First-principles data

bond scission in Si3H8* to give SiH3SiH2* and SiH3* on Si-terminated NbSi2(10-12) with a pre-existing Nb adlayer of 16.9 atoms per nm², 1.53 nm² cell by RPBE//rev-vdW-DF2 (remark: the surface itself rearranges; the layer rearranges into a lower form than its reference; the layer is metastable; only an estimate, as no saddle converged; a reactant or product has no intact minimum; the clean surface's value is doubtful) -> energy of the transition state less that on the clean surface, both relative to the gas -1.31 eV
SiH3N(CH3)2* → SiH2N(CH3)2* + H* on Co/Si-terminated CoSi(100) with 3.2 Me-amd per nm², 1.56 nm² cell, Me-amd: N,N'-dimethylacetamidinate by optB88-vdW//rev-vdW-DF2 (remark: the same calculation in rev-vdW-DF2 missed its lab check on clean surfaces' barriers; the layer has a lower arrangement that the search missed; the clean surface's cell may differ in width) -> energy of the transition state less that on the clean surface, both relative to the gas 1.56 eV
TaBr5* dissociation to TaBr4* + Br* on the (10-12) face of Si-terminated TaSi2 carrying 6.5 CH3 per nm², 1.53 nm² cell by optB88-vdW//rev-vdW-DF2 (remark: the same calculation in rev-vdW-DF2 missed its lab check on clean surfaces' barriers; the saddle has no imaginary mode on a rigid slab; the surface itself rearranges; the layer rearranges into a higher form than its reference, and a lower one may exist; getting through the layer probably has a higher barrier; it binds differently on the clean surface) -> energy of the transition state less that on the clean surface, both relative to the gas 1.53 eV
reaction Al(C2H5)3* → Al(C2H5)2* + C2H5* on Al/Ni-terminated NiAl(110) precovered with 0.6 iPr-amd per nm², 1.64 nm² cell, iPr-amd: N,N'-diisopropylacetamidinate by rev-vdW-DF2 (remark: this method missed its lab check on clean surfaces' barriers; the clean surface's cell may differ in width) -> energy of the transition state less that on the clean surface, both relative to the gas -0.03 eV